[rev-vdW-DF2] TiI4 adsorbed on the H-precovered Si-terminated C54-TiSi2(111) surface (17.6 H/nm²), slab area 1.36 × 10⁻¹⁴ cm² per cell (remark: the surface itself rearranges; it may split as it lands; the layer has a lower arrangement that the search missed; the search may have missed a lower arrangement of the layer; may include a further rebuilding of the surface): largest Ti-I bond length inside the adsorbate = 2.58 Å
[TASK on r²SCAN geometries] BP (F-43m) with O on 6.25% of the P sites (2.7×10²¹ cm⁻³), periodic array of neutral dopants, at the undoped r2SCAN lattice, site symmetry 3m, no spin-orbit coupling (remark: not checked against measurements): total magnetization per dopant atom = 1 μB, spin magnetic moment at the O site = 0.03 μB, magnetic moment on the ligands of O = 0.36 μB